Calculated properties

[a collision-limit estimate on ωB97M-V//PBE0-D3(BJ)] gas-phase reaction WF5(SMe) → WF5 + SMe (remark: not checked against measurements): log10 k∞ (s⁻¹), upper bound, 200 °C = -3.5, log10 k∞ (s⁻¹), upper bound, 300 °C = 0.5, log10 k∞ (s⁻¹), upper bound, 400 °C = 3.3
[a collision-limit estimate on r2SCAN-D4//PBE0-D3(BJ)] the gas-phase reaction B(NH2)3 → B(NH2)2 + NH2 (remark: not checked against measurements): log10 k∞ (s⁻¹), upper bound, 200 °C = -36.0, log10 k∞ (s⁻¹), upper bound, 300 °C = -26.5, log10 k∞ (s⁻¹), upper bound, 400 °C = -19.9
[a collision-limit estimate on PBE0-D3(BJ)] gas-phase reaction Sn(OEt)4 → Sn(OEt)3 + OEt (remark: not checked against measurements): log10 k∞ (s⁻¹), upper bound, 200 °C = -10.6, log10 k∞ (s⁻¹), upper bound, 300 °C = -5.0, log10 k∞ (s⁻¹), upper bound, 400 °C = -1.0
[a collision-limit estimate on CCSD(T)//PBE0-D3(BJ)] gas-phase reaction [BH2Et]2 → 2 BH2Et (remark: not checked against measurements): log10 k∞ (s⁻¹), upper bound, 200 °C = 5.5, log10 k∞ (s⁻¹), upper bound, 300 °C = 8.1, log10 k∞ (s⁻¹), upper bound, 400 °C = 9.9
[a collision-limit estimate on ωB97M-V//PBE0-D3(BJ)] gas-phase reaction Li(NEtMe) → Li + NEtMe (remark: not checked against measurements): log10 k∞ (s⁻¹), upper bound, 200 °C = -10.7, log10 k∞ (s⁻¹), upper bound, 300 °C = -5.9, log10 k∞ (s⁻¹), upper bound, 400 °C = -2.6
[a collision-limit estimate on r2SCAN-D4//PBE0-D3(BJ)] gas-phase reaction SiMe3(OCH2CF3) → SiMe3 + OCH2CF3 (remark: not checked against measurements): log10 k∞ (s⁻¹), upper bound, 200 °C = -31.8, log10 k∞ (s⁻¹), upper bound, 300 °C = -22.7, log10 k∞ (s⁻¹), upper bound, 400 °C = -16.4
[a collision-limit estimate on ωB97M-V//PBE0-D3(BJ)] the gas-phase reaction [InH2Cl]2 → 2 InH2Cl (remark: not checked against measurements): log10 k∞ (s⁻¹), upper bound, 200 °C = 3.5, log10 k∞ (s⁻¹), upper bound, 300 °C = 6.0, log10 k∞ (s⁻¹), upper bound, 400 °C = 7.8
[a collision-limit estimate on PBE0-D3(BJ)] the gas-phase reaction InCl2(OMe) → InCl(OMe) + Cl (remark: not checked against measurements): log10 k∞ (s⁻¹), upper bound, 200 °C = -22.3, log10 k∞ (s⁻¹), upper bound, 300 °C = -15.5, log10 k∞ (s⁻¹), upper bound, 400 °C = -10.7
[a collision-limit estimate on r2SCAN-D4//PBE0-D3(BJ)] gas-phase reaction YCp2(NH2) → YCp2 + NH2 (remark: not checked against measurements): log10 k∞ (s⁻¹), upper bound, 200 °C = -26.1, log10 k∞ (s⁻¹), upper bound, 300 °C = -18.3, log10 k∞ (s⁻¹), upper bound, 400 °C = -12.9
[a collision-limit estimate on PBE0-D3(BJ)] the gas-phase reaction PH2 → PH + H (remark: not checked against measurements): log10 k∞ (s⁻¹), upper bound, 200 °C = -19.1, log10 k∞ (s⁻¹), upper bound, 300 °C = -13.0, log10 k∞ (s⁻¹), upper bound, 400 °C = -8.7
[a collision-limit estimate on CCSD(T)//PBE0-D3(BJ)] gas-phase reaction HfEt(NMe2)3 → Hf(NMe2)3 + Et (remark: not checked against measurements): log10 k∞ (s⁻¹), upper bound, 200 °C = -14.6, log10 k∞ (s⁻¹), upper bound, 300 °C = -8.7, log10 k∞ (s⁻¹), upper bound, 400 °C = -4.5
[a collision-limit estimate on ωB97M-V//PBE0-D3(BJ)] gas-phase reaction MgCp2(NH2Me) → MgCp2 + MeNH2 (remark: not checked against measurements): log10 k∞ (s⁻¹), upper bound, 200 °C = 12.2
[a collision-limit estimate on CCSD(T)//PBE0-D3(BJ)] gas-phase reaction Ga(OMe)3 → Ga(OMe)2 + OMe (remark: not checked against measurements): log10 k∞ (s⁻¹), upper bound, 200 °C = -22.6, log10 k∞ (s⁻¹), upper bound, 300 °C = -15.3, log10 k∞ (s⁻¹), upper bound, 400 °C = -10.2
[a collision-limit estimate on PBE0-D3(BJ)] gas-phase reaction MoCl5(OSiMe3) → MoCl5 + OSiMe3 (remark: not checked against measurements): log10 k∞ (s⁻¹), upper bound, 200 °C = -6.9, log10 k∞ (s⁻¹), upper bound, 300 °C = -2.3, log10 k∞ (s⁻¹), upper bound, 400 °C = 1.0
[a collision-limit estimate on PBE0-D3(BJ)] gas-phase reaction MnCp(CO)2(PEt3) → MnCp(CO)2 + PEt3 (remark: not checked against measurements; a ground state's spin is unsure): log10 k∞ (s⁻¹), upper bound, 200 °C = -0.7, log10 k∞ (s⁻¹), upper bound, 300 °C = 3.2, log10 k∞ (s⁻¹), upper bound, 400 °C = 6.0
[a collision-limit estimate on PBE0-D3(BJ)] the gas-phase reaction SiMe3(CF3) → SiMe2(CF3) + Me (remark: not checked against measurements): log10 k∞ (s⁻¹), upper bound, 200 °C = -22.7, log10 k∞ (s⁻¹), upper bound, 300 °C = -15.4, log10 k∞ (s⁻¹), upper bound, 400 °C = -10.3
[a collision-limit estimate on CCSD(T)//PBE0-D3(BJ)] gas-phase reaction LaCl2(OiPr) → LaCl2 + OiPr (remark: not checked against measurements): log10 k∞ (s⁻¹), upper bound, 200 °C = -36.6, log10 k∞ (s⁻¹), upper bound, 300 °C = -27.0, log10 k∞ (s⁻¹), upper bound, 400 °C = -20.2
[a collision-limit estimate on ωB97M-V//PBE0-D3(BJ)] gas-phase reaction Ti(CF3)(NMe2)3 → Ti(NMe2)3 + CF3 (remark: not checked against measurements): log10 k∞ (s⁻¹), upper bound, 200 °C = -13.7, log10 k∞ (s⁻¹), upper bound, 300 °C = -7.9, log10 k∞ (s⁻¹), upper bound, 400 °C = -3.9
[a collision-limit estimate on ωB97M-V//PBE0-D3(BJ)] gas-phase reaction ZrBr2 → ZrBr + Br (remark: not checked against measurements; a ground state's spin is unsure; spin-orbit coupling is treated only roughly): log10 k∞ (s⁻¹), upper bound, 200 °C = -33.7, log10 k∞ (s⁻¹), upper bound, 300 °C = -25.1, log10 k∞ (s⁻¹), upper bound, 400 °C = -19.0
[a collision-limit estimate on ωB97M(2)//PBE0-D3(BJ)] gas-phase reaction CuCl(PF3) → CuCl + PF3 (remark: not checked against measurements): log10 k∞ (s⁻¹), upper bound, 200 °C = -1.6, log10 k∞ (s⁻¹), upper bound, 300 °C = 1.8, log10 k∞ (s⁻¹), upper bound, 400 °C = 4.2
[a collision-limit estimate on r2SCAN-D4//PBE0-D3(BJ)] the gas-phase reaction SnCl3(OCH2CF3) → SnCl3 + OCH2CF3 (remark: not checked against measurements): log10 k∞ (s⁻¹), upper bound, 200 °C = -11.2, log10 k∞ (s⁻¹), upper bound, 300 °C = -5.7, log10 k∞ (s⁻¹), upper bound, 400 °C = -1.9
[a collision-limit estimate on CCSD(T)//PBE0-D3(BJ)] gas-phase reaction Ir(Me-amd)(C2H4)2 → Ir(C2H4)2 + Me-amd, Me-amd: N,N'-dimethylacetamidinato (remark: not checked against measurements; the program warned about an electronic state): log10 k∞ (s⁻¹), upper bound, 200 °C = -20.8, log10 k∞ (s⁻¹), upper bound, 300 °C = -13.6, log10 k∞ (s⁻¹), upper bound, 400 °C = -8.6
[a collision-limit estimate on CCSD(T)//PBE0-D3(BJ)] gas-phase reaction MnBr(CO)5 → Mn(CO)5 + Br (remark: not checked against measurements; a large T1 diagnostic): log10 k∞ (s⁻¹), upper bound, 200 °C = -13.5, log10 k∞ (s⁻¹), upper bound, 300 °C = -8.2, log10 k∞ (s⁻¹), upper bound, 400 °C = -4.4
[a collision-limit estimate on r2SCAN-D4//PBE0-D3(BJ)] gas-phase reaction Mo(NtBu)2(NMe2)2 → Mo(NtBu)2(NMe2) + NMe2 (remark: not checked against measurements): log10 k∞ (s⁻¹), upper bound, 200 °C = -12.5, log10 k∞ (s⁻¹), upper bound, 300 °C = -6.8, log10 k∞ (s⁻¹), upper bound, 400 °C = -2.7